Within r2SCAN, an O atom (bonded to 3 In and 1 Zn at 1.89 to 2.27 Å) in amorphous-phase InGaZnO4 (non-defective cell, melt-quench realization 8) (remark: such values missed their lab check; a learned potential made the glass) is found to have a nuclear quadrupole coupling constant C_Q of ¹⁷O of 2.16 MHz and an electric field gradient asymmetry parameter of 0.49.
Within HSE06, a Bi_Hf center in monoclinic HfO2 (spin magnetic moments of 0 and 1 μB in charge states +1 and 0, respectively) (remark: one charge is never the lowest (negative U)) is found to have a (1+/0) defect level above the top of the valence band of 2.14 eV and a (1+/0) defect level below the bottom of the conduction band of 3.58 eV.
the gas-phase ion-pair formation e⁻ + WPhF5 → WF5⁻ + Ph⁺ + e⁻ was studied in PBE0-D3(BJ)//ωB97X-D3(BJ) (remark: not checked against measurements), where its reaction threshold energy from thermochemistry at 0 K equals 8.47 eV.
gas-phase ligand exchange between RuF5 and AlCl3 to form RuClF4 and AlCl2F was studied in PW6B95-D3(BJ)//ωB97X-D3(BJ) (remark: not checked against measurements), where its enthalpy of reaction at 298 K equals -90.2 kJ/mol.
Within PBEsol on HSE06 geometries, the As_Si–Al_Si pair in low quartz (SiO2) (charge +1, spin 1/2, about C1 symmetry, nucleus: Al with 4 O at 1.68 to 1.81 Å, part of the defect, 1.81 Å from the atom with the most spin) (remark: HSE06, which gave the structure, may spread the hole too far; the sign means little, as η is near 1) is found to have a quadrupole coupling constant C_Q(²⁷Al) of -9.82 MHz.
Within r²SCAN+rVV10, a surface Ru atom (bonded to 2 H and 9 Ru; level with the adsorbate-free surface's top heavy atom; one of 2 alike) beside reacted trisilylamine (split into H6NSi3 (on Ru) and 3 × H (on Ru)) on clean Ru(0001) (surface coverage 0.99 nm⁻²) (remark: other products may be lower) is found to have a shortest Ru-H bond distance of 1.94 Å, a d_max(Ru–H) of 1.99 Å, a shortest Ru–Ru bond of 2.58 Å and a max. Ru-Ru bond distance of 2.73 Å.
Within r²SCAN+rVV10, the reaction [C7H5O]* + Hf(NMe2)4 → NMe2* + [C7H5O]Hf(NMe2)3* (Hf(NMe2)4 = tetrakis(dimethylamido)hafnium) at a full inhibitor layer of benzaldehyde (bound by benzaldehyde → C7H5O* + ½ H2; 2.0 per nm²) on clean W(110) (1.48 nm² periodic slab model) (remark: not checked against measurements; an unconfirmed saddle) is found to have an apparent activation energy relative to the separated reactants of -0.10 eV and an activation barrier from the adsorbed state of 0.86 eV.
the reaction Mo(EtCp)* → Mo(cyclo[C(CHCH3)CHCHCHCH])* + H* on Mo(110) was studied in harmonic transition-state theory on rev-vdW-DF2 (remark: this method missed its lab check on barriers), where its log10 k_fwd (s⁻¹) at 200 °C equals 11.0, its log10 k_fwd (s⁻¹) at 300 °C equals 11.3, its log10 k_fwd (s⁻¹) at 400 °C equals 11.5 and its log10 k_b (s⁻¹ per site, unit coverages) at 300 °C equals 5.2.
Within r²SCAN-D4//ωB97X-D3(BJ), the reaction Nb(OH)(g) → Nb(g) + OH(g) (remark: not checked against measurements) is found to have a BDE at 0 K of 4.64 eV.
Within one-shot HSE06 on r²SCAN+rVV10 orbitals and geometries, a free-standing (001) slab of polar orthorhombic (Pca21) Hf0.5Zr0.5O2 with 6 cation layers (polar c axis, alternating Hf and Zr planes, 1×2 supercell, 3 OH⁻ adsorbed on the positive surface and 3 H⁺ on the negative surface per 53 Å² cell) (remark: not checked against measurements) is found to have a bulk energy difference ΔE, parent phase minus monoclinic (P21/c) phase of 66.7 meV per cation.
Within harmonic transition-state theory on RPBE//rev-vdW-DF2, the step from cyclo[C(CH)CHCHCHCH]* and O* (initial state) to cyclo[C(C)CHCHCHCH]* and OH* (final state) on the Ir(211) facet is found to have a log10 of the forward rate coefficient in s⁻¹ per surface site at 200 °C, for unit coverages of the reactants of -2.0, a log10 of the forward rate coefficient in s⁻¹ per surface site at 300 °C, for unit coverages of the reactants of 0.7, a log10 of the forward rate coefficient in s⁻¹ per surface site at 400 °C, for unit coverages of the reactants of 2.6 and a log10 k_b (s⁻¹ per site, unit coverages) at 300 °C of -1.5.
Within optB88-vdW//r²SCAN+rVV10, the reaction Zr(NMe2)4 → Zr(NMe2)3* + NMe2* (Zr(NMe2)4 = tetrakis(dimethylamido)zirconium) on amorphous Al2O3 with 7.2 OH per nm² (1.11 nm² cell) (remark: r2SCAN+rVV10 missed its lab check on barriers; crowded by its periodic images; one patch of a glass that a learned potential made; other bonds change too; the saddle may be that of another motion; the slab has a lower form) is found to have an apparent activation energy relative to the separated reactants of -1.28 eV.